First-principles data

Q: What does AM05 give for CdZn2S2Se [I-4m2, #119] ([100] axis strained by +2%, remaining dimensions unchanged)?
A: The calculated E_gap is 1.2 eV.

Task: estimate the GGA-PBEsol result for In3GaN4 [Pm] (+3% uniaxial strain along [010]) (remark: doubtful: the gap is so narrow that the bands may be crossed or inverted).
Answer: calculated E_gap 0.0 eV

In the lab, ZnS (F-43m) shows a band gap of 3.6 eV (sphalerite, at Γ).
Q: What does GW (G0W0@LDA) give for zinc-blende ZnS?
A: The calculated E_gap is 3.2 eV.

Q: What does GGA-PBEsol give for CsLiMn3O6 [C2]?
A: The calculated E_gap is 1.1 eV.

Q: What does HSE06@PBE give for Hf2ZrSiO8 [Cm]?
A: The calculated E_gap is 5.5 eV.

Q: What does GGA-PBE give for Ta3VO10 [Pm] (+1.6% biaxial strain in the (001) plane)?
A: The calculated E_gap is 1.4 eV.

Task: estimate the GGA-PBEsol result for AlGa3Sb4 [P-43m] (+1.2% uniaxial strain along [111]).
Answer: calculated E_gap 0.0 eV

Task: estimate the GGA-PBEsol result for silver chromium disulfide (AgCrS2) [R3m, #160] (ferromagnetic order).
Answer: calculated E_gap 0.5 eV